Calculations on the (O_i + O_i) complex in β-Si3N4 (P63/m) (in its lowest form at each charge) with r2SCAN meta-GGA (remark: not checked against measurements) yield a lowest eigenvalue of the elastic dipole tensor in charge state 0 (positive for lattice expansion) of 12.2 eV, an intermediate eigenvalue of the elastic dipole tensor in charge state 0 (positive for lattice expansion) of 21.4 eV and a largest eigenvalue of the defect force-dipole tensor at charge 0 (positive when the defect expands the lattice) of 27.4 eV.
Calculations on interstitial B in zinc-blende GaP (F-43m) (in the lowest form on its migration path) with r2SCAN meta-GGA (remark: not checked against measurements) yield a lowest principal value of the elastic dipole tensor for q = +1, E_F = E_VBM (positive = expansive) of 0.8 eV, an intermediate principal value of the elastic dipole tensor (positive = expansive) for charge state +1, Fermi level at the VBM of 8.2 eV and a largest elastic dipole eigenvalue at charge +1, Fermi energy at the valence-band maximum (positive if the lattice expands) of 18.0 eV.
Calculations on the (V_N + B_Al) complex in wurtzite AlN (P63mc) (in its lowest form at each charge) with DD-r2SCAN (remark: not checked against measurements) yield a lowest eigenvalue of the elastic dipole tensor in charge state 0 (positive for lattice expansion) of -17.2 eV, an intermediate eigenvalue of the elastic dipole tensor in charge state 0 (positive for lattice expansion) of -16.4 eV and a largest eigenvalue of the defect force-dipole tensor at charge 0 (positive when the defect expands the lattice) of -0.6 eV.
Calculations on the (V_O + Mg_Si) complex in alpha-quartz SiO2 (P3221) (in its lowest form at each charge) with HSE06 hybrid DFT (remark: not checked against measurements) yield a lowest eigenvalue of the elastic dipole tensor in charge state 0 (positive for lattice expansion) of -6.7 eV, an intermediate eigenvalue of the elastic dipole tensor in charge state 0 (positive for lattice expansion) of 3.9 eV and a largest eigenvalue of the defect force-dipole tensor at charge 0 (positive when the defect expands the lattice) of 7.4 eV.